Computed values

When intermetallic CaAu4Zn (space group Cmcm, #63) is calculated with r²SCAN, the density of states at the Fermi energy including spin-orbit interaction is 0.35 per eV per atom.

When intermetallic W4Mn (space group I4/m, #87) is calculated with r²SCAN, the density of states at the Fermi energy including spin-orbit interaction is 0.93 per eV per atom and the cohesive energy E_c including the spin-orbit interaction is 6.58 eV/atom.

When LaRhPt4 (space group Cmmm) is calculated with r²SCAN, the density of states at the Fermi energy including spin-orbit interaction is 0.53 per eV per atom and the cohesive energy E_c including the spin-orbit interaction is 5.69 eV/atom.

When intermetallic Nb12IrAl3 (space group Pmmm, #47) is calculated with r²SCAN, the density of states at the Fermi energy including spin-orbit interaction is 0.98 per eV per atom and the cohesive energy E_c including the spin-orbit interaction is 6.15 eV/atom.